Task: estimate the r²SCAN result for In2 Ir1 La5 (Pbam).
Answer: In 5s orbital occupancy per atom 1.2, EF-referenced center of mass of the occupied In 5s partial DOS -5.16 eV, In 5p orbital occupancy per atom 2.2 and EF-referenced center of mass of the occupied In 5p partial DOS -1.02 eV

Task: estimate the r²SCAN+rVV10 result for Sn2GeTe3 (Pm).
Answer: Te 5s orbital occupancy per atom 1.8, centroid of the occupied Te 5s PDOS (E_VBM = 0) -11.79 eV, Te 5p orbital occupancy per atom 4.2 and centroid of the occupied Te 5p PDOS (E_VBM = 0) -3.33 eV

Task: estimate the r²SCAN result for Ag2 Sn3 Sr2 (Cmcm).
Answer: Ag 4d orbital occupancy per atom 9.8, EF-referenced center of mass of the occupied Ag 4d partial DOS -4.76 eV, Sn 5s orbital occupancy per atom 1.6, EF-referenced center of mass of the occupied Sn 5s partial DOS -7.25 eV, Sn 5p orbital occupancy per atom 3.4 and EF-referenced center of mass of the occupied Sn 5p partial DOS -2.08 eV

Q: What does r²SCAN give for As4 Hf3 Ni2 Pd2 (Pm)?
A: The Hf 5d orbital occupancy per atom is 3.1, the EF-referenced center of mass of the occupied Hf 5d partial DOS is -3.34 eV, the Ni 3d orbital occupancy per atom is 8.9, the EF-referenced center of mass of the occupied Ni 3d partial DOS is -2.12 eV, the Pd 4d orbital occupancy per atom is 9.2 and the EF-referenced center of mass of the occupied Pd 4d partial DOS is -3.84 eV.

Task: estimate the r²SCAN result for Cu1 In1 N2 Zr4 (P-6m2).
Answer: In 5p orbital occupancy per atom 2.2, EF-referenced center of mass of the occupied In 5p partial DOS -2.56 eV, N 2p orbital occupancy per atom 4.0 and EF-referenced center of mass of the occupied N 2p partial DOS -5.18 eV

Q: What does r²SCAN give for Ba2 Ce1 O6 Ti1 (C2/m)?
A: The Ti 3d orbital occupancy per atom is 1.9, the centroid of the occupied Ti 3d PDOS (E_VBM = 0) is -2.63 eV, the O 2p orbital occupancy per atom is 5.0 and the centroid of the occupied O 2p PDOS (E_VBM = 0) is -1.62 eV.

Task: estimate the r²SCAN+U+rVV10 result for Cl5 Fe1 K3 (I422).
Answer: K 3p orbital occupancy per atom 6.0, centroid of the occupied K 3p PDOS (E_VBM = 0) -12.42 eV, Fe 3d orbital occupancy per atom 6.2, centroid of the occupied Fe 3d PDOS (E_VBM = 0) -3.63 eV, Cl 3p orbital occupancy per atom 5.7 and centroid of the occupied Cl 3p PDOS (E_VBM = 0) -2.28 eV

Task: estimate the r²SCAN result for Co6 Mo1 Ta1 (P-6m2).
Answer: Ta 5d orbital occupancy per atom 4.2, EF-referenced center of mass of the occupied Ta 5d partial DOS -3.13 eV, Mo 4d orbital occupancy per atom 5.4, EF-referenced center of mass of the occupied Mo 4d partial DOS -3.15 eV, Co 3d orbital occupancy per atom 7.8 and EF-referenced center of mass of the occupied Co 3d partial DOS -2.22 eV

Task: estimate the r²SCAN result for Cu1 O9 P2 Zn3 (C2/m).
Answer: O 2p orbital occupancy per atom 5.2 and centroid of the occupied O 2p PDOS (E_VBM = 0) -3.71 eV

Task: estimate the r²SCAN+rVV10 result for C4H5O2N3 (P21).
Answer: N 2p orbital occupancy per atom 3.6 and centroid of the occupied N 2p PDOS (E_VBM = 0) -6.06 eV

Task: estimate the r²SCAN result for Co1 Fe1 Sn1 V1 (F-43m).
Answer: V 3d orbital occupancy per atom 3.9, EF-referenced center of mass of the occupied V 3d partial DOS -2.28 eV, Fe 3d orbital occupancy per atom 7.0, EF-referenced center of mass of the occupied Fe 3d partial DOS -2.00 eV, Co 3d orbital occupancy per atom 7.9 and EF-referenced center of mass of the occupied Co 3d partial DOS -2.15 eV

Task: estimate the r²SCAN result for Ag3 Ga8 In3 (Immm).
Answer: Ag 4d orbital occupancy per atom 9.7, EF-referenced center of mass of the occupied Ag 4d partial DOS -5.39 eV, In 5s orbital occupancy per atom 1.3, EF-referenced center of mass of the occupied In 5s partial DOS -4.28 eV, In 5p orbital occupancy per atom 1.5 and EF-referenced center of mass of the occupied In 5p partial DOS -4.05 eV

Task: estimate the r²SCAN+rVV10 result for C4H11N9O8 (P-1).
Answer: N 2p orbital occupancy per atom 3.0 and centroid of the occupied N 2p PDOS (E_VBM = 0) -5.26 eV

Q: What does r²SCAN give for Hf3Ga2Al2 (Immm)?
A: The Al 3p orbital occupancy per atom is 2.2 and the EF-referenced center of mass of the occupied Al 3p partial DOS is -3.36 eV.

Q: What does r²SCAN+rVV10 give for Au1 In1 Te3 Zr1 (Cmcm)?
A: The Au 5d orbital occupancy per atom is 9.6, the EF-referenced center of mass of the occupied Au 5d partial DOS is -5.04 eV, the In 5s orbital occupancy per atom is 1.8, the EF-referenced center of mass of the occupied In 5s partial DOS is -4.10 eV, the In 5p orbital occupancy per atom is 1.3 and the Zr 4d orbital occupancy per atom is 2.9.

Q: What does r²SCAN give for Al2 Tb1 (Fd-3m)?
A: The Tb 5d orbital occupancy per atom is 2.3, the EF-referenced center of mass of the occupied Tb 5d partial DOS is -1.87 eV, the Al 3p orbital occupancy per atom is 2.2 and the EF-referenced center of mass of the occupied Al 3p partial DOS is -3.04 eV.